{"compound": "TiNbAlC", "space_group": "P-3m1", "system": "P-3m1 chemical order, 0% hetero-pairs", "method": "LAK", "computed energy gap [eV]": 0.00}